DFT results

Mn3O4 (I41/amd); PBE+U (remark: the highest of several in any direction); Γ-point LO phonon wavenumber 653 cm^-1
GdRh₂ (Fd3̄m, no. 227); GGA-PBE; lattice parameter a 7.575 Å; vs expt.: a = 7.514 Å (C15 Cu2Mg type)